Within r²SCAN, BaSr2Au6 in P6/mmm is found to have a 11 component of the elastic stiffness tensor in Voigt notation of 106 GPa, a 12 component of the elastic stiffness tensor in Voigt notation of 78.4 GPa, a 13 component of the elastic stiffness tensor in Voigt notation of 34.8 GPa, a 33 component of the elastic stiffness tensor in Voigt notation of 51.8 GPa and a 44 component of the elastic stiffness tensor in Voigt notation of 20.7 GPa. Within r²SCAN, LiEu3(SO4)4 in Pm is found to have a saturation magnetisation μ_0M_s of 0.26 T and a DOS spin polarization at E_F of 32 %. Within r²SCAN, SrB2S4 in Cc is found to have an average net Bader charge per Sr atom of 1.61 e, an average net Bader charge per B atom of 1.71 e and an average net Bader charge per S atom of -1.26 e. Ru6Ga5Sb in Immm was studied in r²SCAN, where its reflectivity (450 nm) equals 45 %, its reflectivity (550 nm) equals 42 %, its reflectivity (633 nm) equals 33 % and its reflectivity (650 nm) equals 31 %.